DFT results

compound & space group & system & method & result \\
\hline
HgSnAsSb & I2$_{1}$2$_{1}$2$_{1}$ & on the lattice of CdSnAsSb & DFT (r2SCAN) & mean density of states in a window of roughly ±0.2 eV centred on E$_{F}$ 0.049 states/eV per atom \\
CoNi$_{2}$In$_{3}$ & P4/mmm & - & DFT (LDA) & mean density of states in a window of roughly ±0.2 eV centred on E$_{F}$ 0.619 states/eV per atom; spin polarization ratio near the Fermi energy -6.24 %; maximum local spin moment 0.520 Bohr magnetons \\
B2 NiAl & Pm-3m & -1% uniaxial strain along [110] & revTPSS & mean density of states in a window of roughly ±0.2 eV centred on E$_{F}$ 0.412 states/eV per atom; average v$_{F}$ 7.011 10⁵ m/s; strain energy per atom 1.055 meV atom⁻¹; axial stress under uniaxial loading (tensile positive) -2.706 GPa \\
Lu$_{2}$ZrN$_{3}$ & P-3m1 & - & mBEEF & mean density of states in a window of roughly ±0.2 eV centred on E$_{F}$ 0.165 states/eV per atom \\